{"formula": "polar orthorhombic (Pca21) ZrO2 with Al on 12.5% of the cation sites, Ti on 6.25% of the cation sites and compensating vacancies on 3.12% of the O sites", "case": "stress-free, one quasi-random Zr26Al4Ti2O62 cell, single domain, axis 1 the long one and 3 along the polarization as counted from fluorite", "xc": "PBEsol", "remark": "not checked against measurements", "elastic constant C11 [GPa]": 255, "elastic constant C22 [GPa]": 311, "elastic constant C33 [GPa]": 306, "elastic constant C23 [GPa]": 109, "elastic constant C13 [GPa]": 65, "elastic constant C12 [GPa]": 110}
{"formula": "4H-SiC", "sg": "P63mc", "case": "Si on C's site, in its lowest form at each charge", "xc": "HSE06", "remark": "not checked against measurements", "relaxation volume (charge +1, Fermi level at the valence band top) [Å³]": 14.5, "relaxation volume (charge +1, Fermi level at the conduction band bottom) [Å³]": 14.9, "slope of the formation energy with tensile biaxial strain in the (001) plane (charge +1, Fermi level at the valence band top) [meV/%]": -371, "slope of the formation energy with tensile strain under uniaxial stress along [100] (charge +1, Fermi level at the valence band top, minimum over orientations) [meV/%]": -196, "slope of the formation energy with tensile strain under uniaxial stress along [100] (charge +1, Fermi level at the valence band top, maximum over orientations) [meV/%]": -122}
{"formula": "gaseous GeCl2I2⁻", "case": "doublet, anion of: dichlorodiiodogermane", "xc": "ωB97X-D3(BJ)", "Hirshfeld charge on the Ge atom [e]": 0.17, "Hirshfeld charge on each Cl atom [e]": -0.26, "Hirshfeld charge on each I atom [e]": -0.32, "Hirshfeld spin population on the Ge atom": 0.27, "Hirshfeld spin population on each Cl atom": 0.06, "Hirshfeld spin population on each I atom": 0.31}
{"formula": "bare Mo(110)", "case": "inhibitor layer of methoxytrimethylsilane (bound by SiMe3(OMe) → SiC4H11O* + ½ H2), 1.54 nm² cell, 0.7 molecules per nm²", "xc": "r2SCAN+rVV10", "work function [eV]": 3.96}
{"formula": "Be", "sg": "P63/mmc", "case": "slip by 1/3[2-1-10] on (0001)", "xc": "LDA on r2SCAN geometries", "remark": "not checked against measurements", "unstable stacking fault energy (relaxed only along the normal) [mJ/m²]": 1663}
{"formula": "a regular Si-N bond near the interface of Si3N4 on Si(001)", "case": "0.5 Å into the Si from interface 1, total charge 0, reaction: Si-N + H2 → Si-H + H-N", "xc": "HISS + transition-state theory with a kT/h prefactor", "remark": "one path at one site in one model; not checked against measurements", "log10 of the zero-point-corrected forward rate per second (at 125 °C)": -7.0, "log10 of the zero-point-corrected forward rate per second (at 400 °C)": 1.4, "log10 of the zero-point-corrected reverse rate per second (at 125 °C)": -8.6, "log10 of the zero-point-corrected reverse rate per second (at 400 °C)": 0.4}
{"formula": "elementary step SiI₂CH₃* + * → SiICH₃* + I* on Cu(111)", "xc": "harmonic transition-state theory on RPBE//rev-vdW-DF2", "remark": "the saddle is mainly another motion than the bond's breaking; further bonds break past the saddle", "log10 of the forward rate constant in s⁻¹ (200 °C)": 8.3, "log10 of the forward rate constant in s⁻¹ (300 °C)": 9.4, "log10 of the forward rate constant in s⁻¹ (400 °C)": 9.9, "log10 of the backward rate constant in s⁻¹ (300 °C, per site at unit coverages)": 13.1}
{"formula": "acac adlayer/Al₃Sc(111) (Al/Sc termination)", "case": "2.03 nm² cell, acac: acetylacetonate", "xc": "optB88-vdW//rev-vdW-DF2", "remark": "not checked against measurements; the surface itself rearranges", "mean formation energy per adsorbate (3.4 per nm², against CH4(g), H2O(g) and H2(g)) [eV]": 3.01}
{"formula": "gaseous CH2FI", "case": "name: fluoroiodomethane", "xc": "r2SCAN-D4//ωB97X-D3(BJ)", "remark": "not checked against measurements", "adiabatic electron affinity (the anion is in loosely held pieces) [eV]": 1.11}
{"formula": "amorphous GaZnO_x (Ga/Zn = 1/2)", "case": "O atom (of a hydroxyl; neighbours Ga at 1.92 Å (which has 4 O), Zn at 1.98 Å (4 O); H at 0.969 Å; 0.97 Å from the defect) at interstitial H (charge -1; as a hydroxyl; nearest metals Ga at 2.3 Å, Zn at 2.4 Å, Ga at 2.7 Å, Ga at 2.8 Å and Zn at 2.9 Å)", "xc": "r2SCAN ΔSCF", "remark": "a learned potential made the glass; metals trap two of the electrons, and in HSE06 such forms are almost never as stable as charge +1; without the cell's charged background, about 0.2 eV higher per unit of positive charge", "core-level O 1s binding-energy shift (relative to its element's mean in the defect-free film) [eV]": 1.58}
{"formula": "InGaZnO₄ in the amorphous state", "case": "O atom (bonded to 3 In and 1 Ga; to 2 In and 1 Ga without the defect; 3.28 Å from the defect) at interstitial H (charge -1; as a hydroxyl; nearest metals Ga at 2.4 Å, In at 2.5 Å, In at 2.7 Å, In at 2.9 Å and In at 3.1 Å)", "xc": "r²SCAN", "remark": "not checked against measurements; a learned potential made the glass; metals trap two of the electrons, and in HSE06 such forms are almost never as stable as charge +1; includes a lasting rearrangement of the glass; without the cell's charged background, about 0.2 eV higher per unit of positive charge; with the core hole its sign may differ", "initial-state O 1s binding-energy shift (relative to its element's mean in the defect-free film) [eV]": 0.62, "initial-state O 1s binding-energy shift (relative to the same atom without the defect) [eV]": 0.61}
{"formula": "Nb–Hg pair (neutral atoms, isolated)", "case": "energetically lowest electronic state obtained", "xc": "scalar-relativistic r2SCAN", "highest occupied orbital energy (0.35 Å apart) [eV]": -3.06, "highest occupied orbital energy (0.4 Å apart) [eV]": -2.55, "highest occupied orbital energy (0.45 Å apart) [eV]": -2.21, "highest occupied orbital energy (0.5 Å apart) [eV]": -3.14, "highest occupied orbital energy (0.6 Å apart) [eV]": -3.35, "highest occupied orbital energy (0.7 Å apart) [eV]": -3.91}
{"formula": "surface decomposition of Ni(CH₂CHCH₂)₂* to Ni(CH₂CHCH₂)(CH₂CCH₂)* + H* on the Si termination of NiSi₂(111)", "xc": "harmonic transition-state theory on optB88-vdW//rev-vdW-DF2", "remark": "the same calculation in rev-vdW-DF2 missed its lab check on barriers; the barrier may be too low, as DFT didn't follow the whole path", "log10 of the forward rate constant in s⁻¹ (200 °C)": -0.5, "log10 of the forward rate constant in s⁻¹ (300 °C)": 1.9, "log10 of the forward rate constant in s⁻¹ (400 °C)": 3.7, "log10 of the backward rate constant in s⁻¹ (300 °C, per site at unit coverages)": 3.6, "log10 of the reaction probability per collision from the gas (300 °C)": 0.0}
{"formula": "aqueous Ta–N bond cleavage by HF and H₃O⁺ in the TaO(OH)₂-NHTaO(OH)₂ cluster model of an oxidized tantalum nitride surface", "case": "route starting with metal binding of the new group, in 1 M pre-associated etchant with 3 extra explicit solvent waters", "xc": "PBE0-D3(BJ)/SMD//B3LYP-D4", "remark": "this method missed its lab check; includes the metal's uptake of water; the metal may hold too few waters; forms with a further bridge, which can be much lower, were left out", "Gibbs energy of the reactant complex relative to the separated reactants (25 °C) [kJ/mol]": -100.8, "Gibbs energy of the first transition state relative to the separated reactants (Ta-F forms and H transfer, 25 °C) [kJ/mol]": -84.3, "Gibbs energy of the intermediate relative to the separated reactants (with the bond whole and a new group other than water on the metal, 25 °C) [kJ/mol]": -141.1, "Gibbs energy of the second transition state relative to the separated reactants (Ta-N breaks, 25 °C) [kJ/mol]": -91.2, "Gibbs energy of the product complex relative to the separated reactants (25 °C) [kJ/mol]": -198.5}
{"formula": "initially unpassivated RuAl(110) with oxygen adsorbed to an areal density of 8.0 atoms/nm²", "case": "reaction H2O(g) → O(surface) + H2(g), 1.00 nm² supercell", "xc": "RPBE//r2SCAN+rVV10", "remark": "r2SCAN+rVV10 missed its lab check; a rebuilt layer, which a real surface needn't reach; r2SCAN+rVV10's magnetism here may be an artefact", "mean reaction energy (from zero up to this coverage) [eV]": -0.77}
{"formula": "Si-I", "case": "pair made of substitutional Pt and substitutional C (Pt(Si)–C(Si)), charge -1, spin 1/2, about Cs symmetry, nucleus: Si with 4 Si at 2.35 to 2.37 Å, 6.02 Å from the atom with the most spin, mean of 2 alike", "xc": "HSE06", "net spin on the atom (in its Voronoi cell) [electrons]": 0.029, "net s spin on the atom (in its PAW sphere) [electrons]": 0.004, "net p spin on the atom (in its PAW sphere) [electrons]": 0.011, "net d spin on the atom (in its PAW sphere) [electrons]": 0.001}
{"formula": "germanium–fluorine bond cleavage in Ge(OH)₃-F by H₃PO₄ under aqueous conditions", "case": "1 M etchant, 3 more waters treated explicitly, associative channel", "xc": "ωB97M-V/SMD//B3LYP-D4", "remark": "this method missed its lab check", "gas-phase electronic part of the Gibbs energy barrier at 25 °C [kJ/mol]": -141.5, "continuum solvation part of the Gibbs energy barrier at 25 °C [kJ/mol]": 114.6, "zero-point part of the Gibbs energy barrier at 25 °C [kJ/mol]": 6.2, "thermal enthalpy part of the Gibbs energy barrier at 25 °C [kJ/mol]": -6.3, "entropic (-TΔS) part of the Gibbs energy barrier at 25 °C [kJ/mol]": 67.7}
{"formula": "vacancy-compensated Sc-doped Hf₀.₅Zr₀.₅O₂ (monoclinic, P21/c) with 6.25% Sc on cation sites and 1.56% vacancies on O sites", "case": "-1% biaxial strain relative to the polar phase's (111) plane, lowest-energy orientation for this phase, one Hf₁₅Zr₁₅Sc₂O₆₃ SQS cell", "xc": "r²SCAN", "remark": "not checked against measurements; the monoclinic phase is strongly distorted", "energy relative to the polar Pca21 film [meV per formula unit]": 10.3}
{"formula": "[Pb(NH₂OH)₂(H₂O)₄]²⁺ dissolved in water", "case": "octahedral, singlet, ligand bound by 1 O on N and 1 amine N, protonated at O on N and amine N; ligand, in any protonation state: hydroxylamine", "xc": "B3LYP-D4/C-PCM with 12 explicit outer waters", "mean bond length from Pb to the ligand's O on N [Å]": 2.518, "mean bond length from Pb to the ligand's amine N [Å]": 2.578, "mean bond length from Pb to water [Å]": 2.749, "number of hydrogen bonds donated to the outer waters": 8, "number of hydrogen bonds accepted from the outer waters": 5}
{"formula": "As–Mo pair (neutral atoms, isolated)", "case": "pair energy minus the sum of the isolated-atom energies, lowest state found", "xc": "scalar-relativistic ωB97M-V", "remark": "not checked against measurements", "interaction energy (0.3 Å apart) [eV]": 8744.2, "interaction energy (0.35 Å apart) [eV]": 5866.4, "interaction energy (0.4 Å apart) [eV]": 4065.7, "interaction energy (0.45 Å apart) [eV]": 2936.3, "interaction energy (0.5 Å apart) [eV]": 2151.6, "interaction energy (0.6 Å apart) [eV]": 1133.5}
{"formula": "Ga₂O₃ in the amorphous state", "case": "Ga atom (bonded to 5 O; 2.64 Å from the defect) at an O vacancy holding two H (charge +2; as one H on metal and a hydroxyl; the missing O was bonded to 4 Ga; nearest metals Ga at 1.8 Å, Ga at 2.1 Å, Ga at 2.2 Å, Ga at 2.4 Å and Ga at 3.3 Å)", "xc": "HSE06 on r2SCAN geometries", "remark": "such values missed their lab check; a learned potential made the glass", "quadrupole coupling C_Q of ⁷¹Ga [MHz]": -15.7}
{"formula": "acid dissociation [Ru(OH)₄(H₂O)₂] ⇌ [Ru(OH)₅(H₂O)]⁻ + H⁺ in water", "xc": "ωB97M-V/C-PCM//B3LYP-D4 with no outer waters and a literature proton hydration energy", "remark": "the same calculation in ωB97M-V/SMD missed its lab check", "pKa at 25 °C": 7.7}
{"formula": "slab of GaN(0001) passivated with OH on ¾ of its uppermost Ga atoms and H₂O on the remaining ¼, at an added HF coverage of 3.8 per nm²", "case": "1.05 nm² supercell", "xc": "HSE06//r2SCAN+rVV10", "remark": "a rebuilt layer, which a real surface needn't reach; the polar slab has an unscreened field; the starting surface has a lower form", "highest occupied level of the slab's upper half (relative to vacuum) [eV]": -7.54, "lowest unoccupied level of the slab's upper half (relative to vacuum) [eV]": -3.58}
{"formula": "an isolated pair of neutral Se and I atoms", "case": "lowest electronic state found, relative to the separate atoms", "xc": "scalar-relativistic LDA", "remark": "not checked against measurements", "interaction energy (1.3 Å apart) [eV]": 62.14, "interaction energy (1.4 Å apart) [eV]": 40.91, "interaction energy (1.5 Å apart) [eV]": 26.19, "interaction energy (1.6 Å apart) [eV]": 16.03, "interaction energy (1.8 Å apart) [eV]": 4.380, "interaction energy (2 Å apart) [eV]": -0.765}